Computed values

Compound & Theory & Minimum interfacial distance [Å] & Interface dipole barrier [eV] \\
\hline
hexagonal MnTe(10-10) with a hexagonal Nb$_3$S$_4$(11-20) overlayer & r2SCAN+rVV10 & 2.43 & -0.05 \\